DFT results

According to r2SCAN+rVV10 with HSE06 band edges, the cubic ZnSe(110)/cubic BaSnO3(100) heterojunction, coincidence cell 3 has a VBO (ZnSe relative to BaSnO3) of 1.58 eV and a CBO (ZnSe relative to BaSnO3) of 1.33 eV.
At the r2SCAN+rVV10 with HSE06 band edges level, a pyrite CuS2(100)/B1 LiH(100) stack (remark: this method failed a lab check: a barrier's change between two metals on one substrate) shows an electron Schottky barrier of 3.50 eV and a hole Schottky barrier of 0.464 eV.
At the r2SCAN+rVV10 level, a hexagonal Ti(10-11)/rhombohedral LaAlO3(11-20) stack (remark: this method failed a lab check: work of separation) shows an interfacial work of separation of 2.52 J m-2.
At the r2SCAN+rVV10 level, the NbS2–single-layer SnSe2 interface shows an unrelaxed W_sep of 0.258 J m-2, an interlayer spacing at the contact of 3.31 Å, a WF of the contact of 6.29 eV and a sheet-induced vacuum level shift of -0.251 eV.
According to r2SCAN meta-GGA, I in Cu at 900 K has a free energy change per solute atom on segregation from the bulk to grain boundaries of -1.21 eV, a minimum segregation energy of -1.49 eV and an excess volume per solute atom of 16.4 Å³.
At the r2SCAN+rVV10 with HSE06 band edges level, the cubic ZnS(100)/orthorhombic Sr2Sn(001) heterojunction shows a VBO (ZnS relative to Sr2Sn) of -2.05 eV and a CBO (ZnS relative to Sr2Sn) of 0.827 eV.
At the r2SCAN+rVV10 level, P63mc AlN(0001)A on P63/mmc WS2(0001) shows an interfacial work of separation of 0.725 J m-2, a shortest interatomic distance across the interface of 2.57 Å and an interface dipole (ID) of 0.242 eV.
At the r2SCAN+rVV10 level, W-terminated WC(0001) (tungsten carbide structure) covered by W(110) shows an interfacial work of separation of 6.63 J m-2, a Wad (capped at 2γ_metal) of 6.63 J m-2, a contact angle θ of 46.0 deg and a metal–substrate distance of 2.34 Å.
At the r2SCAN meta-GGA level, the Ca3Ir/ZrO2 interface (remark: a learned potential made the glass) shows a vacuum work function of the electrode cleaved from the insulator of 2.85 eV.
According to r2SCAN+rVV10, monoclinic BeB12N2 (C2/c) has a mean atomic volume of 7 Å³ per atom.
According to HSE06 with r2SCAN's spin-orbit shift, a vertical BiTeCl/WSSe heterostructure of monolayers (remark: unreliable, as it has next to no gap) has a computed bandgap of WSSe of 1.90 eV and a computed bandgap of BiTeCl of 1.54 eV.
According to r2SCAN+rVV10, a tetragonal MgF2(110)/monoclinic Nb2O5(100) stack has an interfacial work of separation of 0.797 J m-2, a shortest interatomic distance across the interface of 2.09 Å and an interface dipole (ID) of 0.453 eV.